r2SCAN+rVV10 predicts that C$_{15}$H$_{14}$N$_2$O$_3$ [C2/c] has a shortest C–H bond length of 1.08 Å, a shortest C–O bond length of 1.21 Å, a NN C–C separation of 1.33 Å and a shortest C–N bond length of 1.40 Å.
r2SCAN predicts that Mg$_3$Pd$_4$Bi [R-3m] has an energy width ΔE of the hyperbolic window of 0.00 eV and a ⟨ε$_2$^inter⟩ (800–2500 nm) of 39.
r2SCAN gives LaAuZn2Si [Imm2] a V/N of 19.4 Å3/atom.
r2SCAN gives MgTiNi$_{14}$ [P4/mmm] a plasma energy ħω_p of 3.45 eV, a Fermi velocity v$_F$ (rms) of 2.21 ×10⁵ m/s, an interconnect figure of merit ρλ of 13.1 ×10⁻¹⁶ Ω m², a smallest intraband plasma frequency of 2.74 eV, a maximum plasma frequency of 3.76 eV and a figure of merit ρλ along the optimal transport axis of 12.0 ×10⁻¹⁶ Ω m².
r2SCAN gives LiAgPb$_2$F$_6$ [R-3] a ⟨V$_{Bader}$⟩(Li) of 2.9 Å3, a ⟨V$_{Bader}$⟩(Ag) of 18.8 Å3, a ⟨V$_{Bader}$⟩(Pb) of 22.1 Å3 and a ⟨V$_{Bader}$⟩(F) of 13.5 Å3.
r2SCAN predicts that Pd2PtAg6 [C2/m] has a per-atom electron population of the occupied Pd(4d) states of 9.5, an occupied Pd 4d band centre relative to E$_F$ of -2.05 eV, a per-atom electron population of the occupied Pt(5d) states of 9.4, an occupied Pt 5d band centre relative to E$_F$ of -2.19 eV, a per-atom electron population of the occupied Ag(4d) states of 9.9 and an occupied Ag 4d band centre relative to E$_F$ of -4.49 eV.
HSE06 predicts that Ba$_3$O$_2$(PO$_4$) [Cm] has a theoretical smallest direct gap of 2.41 eV.
r2SCAN predicts that Rb3Li2F5 [I4/mmm] has a main component V$_{zz}$ of the EFG tensor at Li of 0.039 ×10²¹ V/m², an asymmetry parameter of the electric field gradient at Li of 0.00, a Li NQCC (absolute value) of 0.038 MHz and a Li NQR frequency ν$_{NQR}$ (highest line) of 0.019 MHz.
r2SCAN predicts that Ag$_5$BiSe$_5$ [C2/m] has an interband ε$_2$ at 0.5 eV of 33, an interband ε$_2$ at 0.75 eV of 16, an interband ε$_2$ at 1 eV of 9.7, an interband ε$_2$ at 1.25 eV of 9.3, an interband ε$_2$ at 1.5 eV of 7.4 and an interband ε$_2$ at 2 eV of 10.
r2SCAN+rVV10 predicts that C3H7NO2S [P212121] has a ⟨V$_{Bader}$⟩(C) of 6.7 Å3, a ⟨V$_{Bader}$⟩(H) of 4.5 Å3, a ⟨V$_{Bader}$⟩(O) of 17.6 Å3, a ⟨V$_{Bader}$⟩(N) of 12.7 Å3 and a ⟨V$_{Bader}$⟩(S) of 27.0 Å3.
r2SCAN predicts that Ta3Zn [P4/mmm] has an enthalpy of formation of 0.00 eV per atom.
r2SCAN shifted to the HSE06 gap gives GaTaO4 [C2/m] a static index of refraction (electronic only) of 1.94, an ε$_{inf}$ of 3.78, a 589 nm refractive index of 1.98, an optical anisotropy Δn in the long-wavelength limit of 0.052, a Δn at 589 nm of 0.052 and an Abbe no. of 40.